Calculated properties

DFT-r2SCAN predicts that InSb (F-43m) with Mg on 1.56% of the In sites (2.3×10²⁰ cm⁻³) (periodic array of neutral dopants, at the undoped r2SCAN+rVV10 lattice, no spin-orbit coupling) (remark: the same calculation in HSE06 missed its lab check) has a calculated energy gap change due to doping, between the band edges of host character of 0.029 eV.
TASK on r²SCAN geometries gives In-doped GaN (P63mc, 2.78% of Ga sites substituted, 1.2×10²¹ cm⁻³) (neutral dopants arranged periodically, fixed undoped r2SCAN cell, without spin-orbit interaction) (remark: the same calculation in HSE06 missed its lab check) a calculated energy gap change due to doping, between the band edges of host character of -0.061 eV.